Simulation summary

Calculations on an O atom (neighbours Ga at 1.86 Å (which has 4 O), In at 2.07 Å (4 O), In at 2.23 Å (6 O); 2.83 Å from the defect) at an O vacancy (charge +1; the missing O was bonded to 1 In, 1 Ga and 2 Zn; nearest metals Ga at 1.8 Å, Zn at 2.0 Å, In at 2.3 Å, Zn at 2.6 Å and Ga at 3.5 Å) in low-density a-InGaZnO4 (ρ = 5.53 g/cm³) with LAK on r2SCAN geometries (remark: a learned potential made the glass; this form is never the stable one in HSE06) yield a net s spin on the atom (in its PAW sphere) of 0.007 electrons and a net p spin on the atom (in its PAW sphere) of 0.064 electrons.